First-principles data

## amorphous In-Ga-Zn oxide (In:Ga:Zn = 2:1:3), O atom (bonded to 3 In and 1 Zn; 2.45 Å from the defect) at an O vacancy holding one H (charge -1; as H on metal; the missing O was bonded to 1 In and 2 Zn; nearest metals Zn at 1.9 Å, Zn at 2.2 Å, In at 2.4 Å, In at 2.8 Å and Zn at 3.1 Å)
LAK on r2SCAN geometries results
remark: such values missed their lab check; a learned potential made the glass; it may ionize in a larger cell; metals trap two of the electrons, and in HSE06 such forms are almost never as stable as charge +1
¹⁷O quadrupole coupling C_Q (eQV_zz/h): 2.82 MHz

## otherwise H-passivated 4H-SiC(000-1), reaction SiCl3CH3(g) → SiCl2CH3* + Cl* (dissociative adsorption) at two neighbouring top atoms (bare C and bare C), surface cell area 0.98 nm²
r2SCAN+rVV10 results
remark: this method missed its lab check on barriers; a spin crossing wasn't calculated
ΔE‡ (from the adsorbed state): 1.10 eV
E_TS relative to separated reactants: 0.67 eV
reverse barrier: 3.04 eV
energetic span of the reaction path (largest rise from any state to a later one): 1.10 eV

## non-crystalline In–Ga–Zn oxide with [In]:[Ga]:[Zn] = 3:1:1, O atom (bonded to 2 In, 1 Ga and 1 Zn at 1.86 to 2.30 Å), defect-free, melt-quenched sample 3
r2SCAN with semicore states results
remark: such values missed their lab check; a learned potential made the glass
¹⁷O quadrupole coupling C_Q (eQV_zz/h): -2.44 MHz

## B2H6 adsorbed on bare β-Ga2O3(010), coverage 0.73 per nm², intact
r2SCAN+rVV10 results
remark: not checked against measurements; the surface is metastable, as it has a lower form; at best metastable, as a reacted form is lower in r2SCAN+rVV10
adsorption energy E_ads (negative = exothermic): -0.76 eV

## single H atom on freestanding pristine 1L h-BN, translocation transition state
HSE06-D3(BJ) on r2SCAN+rVV10 geometries results
remark: bonds of the sheet break open
total magnetic moment μ_tot (spin contribution): 1 μB
calculated band gap at Γ for a periodic sheet of 72 atoms: 3.26 eV

## 2H-molybdenum(IV) selenide, Cl(Se)
DD-RSH-CAM results
remark: not converged with the cell's size; a charge may not be stable; this method missed its lab check
acceptor ionization energy (0/−): 1.32 eV
(0/−) acceptor level below the conduction band: 0.07 eV

## hydroxylated α-Al2O3(0001), with 15.3 bridging OH per nm², surface O atom (bonded to 2 Al, and to Mo of the adsorbate; level with the adsorbate-free surface's top heavy atom) beside the adsorbed product of the step O-H* + MoOCl4 → O-MoOCl3* + HCl, coverage 0.73 per nm²
r2SCAN on r2SCAN+rVV10 geometries results
remark: the product may have lower forms
atoms-in-molecules (AIM) charge on O in the ground state: -1.27 e
q_Bader(O) with the core hole (hole charge included): -0.82 e

## gas-phase dissociative electron attachment e⁻ + HfF2(NMe2)2 → HfF2(NMe2)⁻ + NMe2
ωB97M-V//ωB97X-D3(BJ) results
remark: not checked against measurements
thermodynamic energy threshold E_thr at 0 K: 3.31 eV